| crystal | case | theory | remark | result |
|---|---|---|---|---|
| OH-terminated amorphous Ta2O5 (4.7 OH nm⁻²) | reaction O-H* + Si(nPr)(OMe)3 → O-Si(nPr)(OMe)2* + MeOH (Si(nPr)(OMe)3 = trimethoxy(propyl)silane), lateral cell area: 1.27 nm² | r2SCAN+rVV10 | one patch of a glass that a learned potential made; the saddle may be that of another motion; the slab has a lower form | H-O distance at the transition state (a bond that the reaction forms) 1.05 Å; Si-O distance at the transition state (a bond that the reaction forms) 1.84 Å; O-H distance at the transition state (a bond that the reaction breaks) 1.42 Å; Si-O distance at the transition state (a bond that the reaction breaks) 1.90 Å; lower bound on the transition state's imaginary frequency 43 cm-1; zero-point correction to the transition-state energy (relative to the separated reactants) 0.05 eV |
| clean amorphous InGaZnO4 | O atom (in C5HF6O2; bonded to C, and to In of the surface) of reacted hexafluoroacetylacetone (enol) (split into C5HF6O2 (on In and Zn) and H (on O)), θ = 0.86 nm⁻² | r2SCAN on r2SCAN+rVV10 geometries | one small patch, and a learned potential made the glass; other products may be lower | Bader charge of O (ground state) -1.21 e; Bader charge of O (with the core hole, counting its charge) -0.73 e; adsorbate's gain of Bader electrons with the core hole (which overstates the charge transfer) 0.21 |
| reaction cyclo[C(CH2CH3)CH2CH2CHCH]* → EtCpH* + H* on Mo(110) | EtCpH: 1-ethylcyclopentadiene | harmonic transition-state theory on rev-vdW-DF2 | this method missed its lab check on barriers | log10 of the forward rate constant in s⁻¹ (200 °C) 12.1; log10 of the forward rate constant in s⁻¹ (300 °C) 12.3; log10 of the forward rate constant in s⁻¹ (400 °C) 12.5; log10 of the backward rate constant in s⁻¹ (300 °C, per site at unit coverages) 6.9 |
| amorphous ZrB2 | spin-restricted, neighbours counted up to 0.45 Å beyond the summed covalent radii | DFT-r2SCAN | a learned potential made the glass | mean B-B distance 1.78 Å; mean B-Zr distance 2.59 Å; mean Zr-Zr distance 3.35 Å |
| La-substituted wurtzite AlN (16.7% cation-site substitution) | 0 GPa, Al40La8N48 quasirandom supercell, single configuration | DFT-HSE06 | the same calculation in r2SCAN+rVV10 missed its lab check | optical permittivity perpendicular to c 4.90; optical permittivity along c 5.02 |
| (101)-oriented SiO2 in the alpha-cristobalite phase with 4.9 surface F atoms per nm² | etch step (*O)2SiF2 + HF(g) + HF(g) → (*O)SiF3 + *OH + HF(g) (HF breaking the Si-O back bond, with a second HF as the proton's relay; once the site has reacted with 1 HF), periodic slab with a lateral area of 1.63 nm² | r2SCAN+rVV10 | - | lower bound on the transition state's imaginary frequency 481 cm-1 |
| amorphous oxide with a metal composition of In:Ga:Zn = 4:2:3 | In atom (bonded to 6 O; 3.57 Å from the defect) at an O vacancy holding one H (charge +1; as H on metal; the missing O was bonded to 3 In and 1 Zn; nearest metals In at 2.1 Å, In at 2.3 Å, Zn at 2.4 Å, In at 2.7 Å and Zn at 3.1 Å) | LAK on r2SCAN geometries | such values missed their lab check, which had only other elements; a learned potential made the glass | quadrupole coupling C_Q of ¹¹⁵In 224 MHz |
| an isolated pair of neutral P and Ni atoms | lowest electronic state found, relative to the separate atoms | scalar-relativistic r2SCAN | not checked against measurements | interaction energy (0.2 Å apart) 8010.3 eV; interaction energy (0.25 Å apart) 5045.7 eV; interaction energy (0.3 Å apart) 3294.7 eV; interaction energy (0.35 Å apart) 2229.4 eV; interaction energy (0.4 Å apart) 1548.2 eV; interaction energy (0.45 Å apart) 1104.9 eV |